DFT results

Calculations on cubic Zr₃TaN (Pm3̄m, no. 221) with PBEsol yield a DOS within ~0.2 eV of EF of 0.595 states/eV per atom, a GH of 86.69 GPa, an aggregate Young's modulus Y (VRH) of 221.7 GPa, a C11 of 262.4 GPa, a C12 of 118.9 GPa and a C44 of 98.37 GPa.